Calculated properties

As measured, undoped ZnTe (cubic, F-43m) has a band gap of 2.25 eV (300 K). r2SCAN meta-GGA gives Ge(Te) in zinc-blende ZnTe (1-in-16 replacement) a calculated maximum gap around the Fermi energy of 1.557 eV and a calculated E_LUMO − E_HOMO of 0.000 eV.

r2SCAN meta-GGA gives neutral O(i) in orthorhombic CaTi2IrO8 in Cmmm (vs. pure elements, 24 atoms/cell) a formation enthalpy of 1.19 eV.

BEEF-vdW gives Na(Ti) in MoSi2-type Ti2Pd in I4/mmm (1-in-18 replacement) (remark: doubtful) an energy of substitution of 2.57 eV.

r2SCAN meta-GGA gives a (100) film of BaZrN2 (thickness ≈ 10 Å) an IP of 2.79 eV.

r2SCAN meta-GGA predicts that Mo(Ta) in tetragonal Ta2Si in I4/mcm (1-in-16 replacement) has a DOS near EF (about ±0.4 eV) of 0.564 states/eV per atom.

When BaO (Fm-3m) is measured, the electron affinity is 1 eV (single crystal, approximate value, optical). DFT (PBEsol) predicts that a (10-10)-oriented hexagonal BaO surface in P63/mmc (film thickness 15.6 Å) has a conduction band minimum below the vacuum level of 1.08 eV.

DFT (PBEsol) gives the (010) surface of InAu2SnBi in C2/m (8.9 Å film) (remark: doubtful) a DOS near EF (about ±0.2 eV) of 0.308 states/eV per atom.

BEEF-vdW predicts that As(S) (site 3 of 4) in orthorhombic TaNb2ReS8 in Imm2 (1-in-16 replacement) has a DOS near EF (about ±0.4 eV) of 0.436 states/eV per atom.

HISS gives orthorhombic BaAg2Zn2 in Fmmm a calculated electronic band gap of 0.00 eV.

vdW-DF-cx predicts that the (100) surface of Al6PAs5 in C2 (6.0 Å film) (remark: doubtful: it includes the strain energy of another functional's geometry) has a specific surface energy of 1.00 J/m^2.

HISS gives a (001)-oriented monoclinic K2HgTe2 surface in C2/m (film thickness 8.4 Å) a calculated smallest direct gap of 2.910 eV.

DFT (PBEsol) gives a (100) film of Mg2Ru2Sn (~10 Å thick, indexed on the ordered crystal's axes, outermost Mg replaced by Cd) an E_vac − EF of 4.20 eV.

DFT (PBEsol) predicts that Ga(Sn) (5-fold site) in orthorhombic Ba2Pd4AuSn3 in C222 (1-in-9 replacement) has an energy of substitution of 0.10 eV.

r2SCAN meta-GGA gives the (110) surface of MgPt2Al in P4/mmm (10.2 Å film) a mean NN distance of 2.620 angstrom, a film thickness measured between the outermost atomic centers of 8.678 angstrom and a shortest nearest-neighbor distance of 2.479 angstrom.

DFT (PBEsol) gives tetragonal RuPt4 in I4/m a DOS near EF (about ±0.4 eV) of 1.330 states/eV per atom.

N12 gives a (001)-oriented monoclinic Sc3Zn4Al2 surface in C2/m (film thickness 7.3 Å) a DOS near EF (about ±0.2 eV) of 0.667 states/eV per atom.